Calculated properties

Ni₂AuCuSn₄ in P3̄m1 by DFT-HSE06 (remark: without LO-TO splitting) -> maximum zone-center phonon frequency (no LO-TO splitting) 224 cm-1
Nb₂WSi₃C₆ in P3m1, +2% uniaxial strain along [1-100], other dimensions held by DFT-r2SCAN -> DOS near EF (about ±0.4 eV) 0.264 states/eV per atom, strain energy Es 5.283 meV atom⁻¹, tension-positive uniaxial stress 7.091 GPa